Simulation summary

SevenNet-l3i5 (machine-learned potential) predicts that tetragonal BaTiO3 (P4mm) (-2.4% uniaxial strain along [110]) has an energy difference ΔE with respect to the unstrained lattice of 5.443 meV/atom and a σ (uniaxial, tension positive) of -5.303 GPa.

rev-vdW-DF2 predicts that CdSiTe₂ (P6̄m2) (remark: doubtful) has an electronic density of states near the Fermi level (within about 0.2 eV) of 0.215 states/eV per atom.

PBEsol+U predicts that spinel CoRh₂O₄ (+2% biaxial strain in the (001) plane) has a net magnetic moment μ of 0.0 μB per atom.

DFT-PBE predicts that Co₃O₄ (Fd3̄m) (at 4.5 GPa) has a net magnetic moment μ of 0.0 μB per atom.

DFT-PBEsol predicts that Ba₂ScTaO₆ (Pmm2) (+3% uniaxial strain along [100], other dimensions held) has a me* of 0.49 m₀.

rev-vdW-DF2 predicts that SnGeSb₄Te₈ (C2/m) (+1% biaxial strain in the (100) plane) has an energy difference ΔE with respect to the unstrained lattice of 1.306 meV/atom and a mean in-plane stress σ∥ (positive = tensile) of 0.661 GPa.

AM05 predicts that HfTiW₂Mo₂ (Imm2) (+2% biaxial strain in the (001) plane) has an electronic density of states near the Fermi level (within about 0.2 eV) of 0.501 states/eV per atom.

HSE06@PBE predicts that a 2D sheet of ZrPtS₂Se₂ has a calculated smallest direct gap of 1.790 eV.

rev-vdW-DF2 predicts that PHF2 (P212121) (-1.5% biaxial strain in the (001) plane) (remark: doubtful) has a me* of 0.96 m₀.

DFT-PBE predicts that InAlSb₂ (P4̄m2) (+1% uniaxial strain along [100], other dimensions held) (remark: doubtful: the gap is so narrow that the bands may be inverted) has a directionally averaged hole effective mass (harmonic mean) of 0.049 m₀.

DFT (r2SCAN) gives TiMoSi (F4̄3m) an average volume per atom of 18 Å^3/atom.

DFT-PBEsol predicts that a 2D sheet of SbNbC₂ (remark: doubtful) has an ionisation energy of 5.9 eV.

DFT (LDA) gives cubic TiO₂ (Fm3̄m) a directionally averaged hole effective mass (harmonic mean) of 0.577 m₀. When TiO2 (anatase, I41/amd) is measured, the hole mass is 0.8 m_e (298 K).

DFT-PBEsol predicts that Ba₂MnFeO₆ (P4/mmm) (-2.4% uniaxial strain along [100]) has a c-axis lattice parameter of 7.874 Å, a density ρ of 6.790 g/cm3, an average distance from each atom to its closest neighbor of 2.095 Å, a shortest bond length from O to its first coordination sphere of 1.903 Å, a largest O–ligand distance in the first coordination shell of 1.969 Å and an average transverse strain of 0.803 %.

DFT-PBE predicts that Cu₂GaAlO₄ (P2/m) (at 5 GPa) (remark: doubtful) has a directionally averaged hole effective mass (harmonic mean) of 1.067 m₀.

DFT (LDA) gives WMo₅ (P4/mmm) (-2.4% uniaxial strain along [001]) a calculated band gap of 0.0 eV.